DFT results

formula	space group	system	theory	remark	result
O$_8$Ti$_3$W	Immm	-	PET-OMat-S (machine-learned potential)	-	lowest ω$_{opt}$(Γ) (< 0 if imaginary) -79.09 1/cm
CuAu-ordered In$_{0.5}$Ga$_{0.5}$P	P$\bar{4}$m2	-	SevenNet-l3i5 (machine-learned potential)	-	bulk modulus K 62 GPa
F$_6$FeNi	R$\bar{3}$	under 8 GPa	SevenNet-0 (machine-learned potential)	-	average volume per atom 10.6 Å³/atom
Mg$_5$ScTi$_4$	P4/mmm	-	PET-OMat-S (machine-learned potential)	-	bulk modulus K 62 GPa
RePd5Ge	P4/mmm	-	DFT (r2SCAN)	doubtful: the run may have ended in a false, metastable or unconverged electronic or spin state	heat of formation -0.02 eV atom⁻¹
LaFeSe3	Pnma	no spin	DFT (PBEsol)	-	average volume per atom 20.4 Å³/atom
Mo4Co3Pt3	P3m1	-	MACE-MPA-0 (machine-learned potential)	-	average volume per atom 14.3 Å³/atom
CoFeInTi	F$\bar{4}$3m	-	AM05	-	electronic DOS in a window of about ±0.2 eV centered on the Fermi energy 0.307 states/eV per atom; Fermi velocity averaged over the Fermi surface 2.170 10⁵ m/s
monoclinic Bi4SSeTe4	Cm, monoclinic	-	r²SCAN+D3(BJ)	-	electron effective mass m* 0.18 m_0
Si$_6$TaV$_2$	C222	under 7.5 GPa	DFT (PBEsol)	-	electronic DOS in a window of about ±0.2 eV centered on the Fermi energy 0.482 states/eV per atom
Al$_4$As$_5$B$_2$Sb	P3m1	cell parameters taken from Ga$_4$B$_2$As$_5$Sb	DFT (r2SCAN)	-	C$_{44}$ 40.94 GPa; polycrystalline Poisson's ratio ν (Hill average) 0.266; polycrystalline P-wave velocity 5.843 km/s; transverse wave speed c$_T$ in a polycrystalline solid 3.298 km/s; θ$_D$ from the mean sound velocity 398.1 K
Ge$_2$HfO$_8$Ti	I$\bar{4}$	(001) in-plane biaxial strain of +0.8%	hybrid DFT (HSE06)	-	theoretical energy gap 4.20 eV
AlGa$_7$Se$_7$Te	P3m1	-	MN12-SX	-	theoretical lowest direct bandgap 1.472 eV
Mg3MnN2O	P4/mmm	-	DFT (PBEsol)	-	bulk modulus K 129 GPa
B$_5$N$_2$PSb$_2$	Imm2	-	DFT (PBEsol)	-	heat of formation 0.41 eV atom⁻¹
Cs2Tl3I2Br3	C2/m	-	SevenNet-0 (machine-learned potential)	-	heat of formation -1.28 eV atom⁻¹